Cr adsorbed on free-standing monolayer 1T-HfS₂ by r2SCAN+rVV10 (remark: such values missed their lab check) => transition level above valence band (0/-1) 1.71 eV, transition level below conduction band (0/-1) -0.08 eV, transition level relative to the vacuum level (0/-1) -5.00 eV
ordered AlSb₀.₅As₀.₅ (No. 115), Fᵢ defect, an ordered alloy by HSE06 (remark: not converged with the cell's size; a lower state may be missing; spin-orbit coupling matters here, and is left out; a charge may not be stable; this method missed its lab check) => transition level above valence band (+1/0) 0.17 eV, transition level below conduction band (+1/0) 1.17 eV, transition level above valence band (0/-1) 0.26 eV, transition level below conduction band (0/-1) 1.08 eV
normal spinel magnesium aluminate, Siᵢ defect by HSE06 (remark: a lower state may be missing; the guest may have taken a host atom's site; the host's gap may be too narrow; this method missed its lab check) => transition level above valence band (+4/+2) 4.49 eV, transition level below conduction band (+4/+2) 2.69 eV
Ag atom dissolved interstitially in amorphous HfO₂, mean over cells' lowest sites by DD-PBE0 on r2SCAN geometries (remark: not checked against measurements; a learned potential made the glass; charge or spin leaves the guest in some cells) => transition level above valence band (+2/+1) 1.07 eV
4H-silicon carbide (No. 186), (V_Si–Fᵢ) defect complex, in its lowest form at each charge by r2SCAN (remark: the spin is unsure; not checked against measurements) => transition level above valence band (0/-1) 1.41 eV, pressure coefficient of the transition level's height above the valence band (0/-1) -1 meV/GPa, pressure coefficient of the transition level's depth below the conduction band (0/-1) 3 meV/GPa
alpha-Al2O3 (R-3c), F on O's site next to Hf on Al's site, in its lowest form at each charge by r2SCAN (remark: its two charges lie on unlike sites or axes; not checked against measurements) => transition level above valence band (+1/0) 5.62 eV, pressure coefficient of the transition level's height above the valence band (+1/0) 26 meV/GPa, pressure coefficient of the transition level's depth below the conduction band (+1/0) 24 meV/GPa
ordered In₀.₂₅Al₀.₇₅As (No. 215), Sr_Al defect, an ordered alloy by HSE06 (remark: not checked against measurements) => transition level above valence band (0/-1) 0.46 eV, transition level below conduction band (0/-1) 1.69 eV
cubic boron arsenide (No. 216), As_B defect, net spin 1 μB at charge +1 and 0 μB at charge 0 by HSE06 => transition level above valence band (+1/0) 1.29 eV, transition level below conduction band (+1/0) 0.53 eV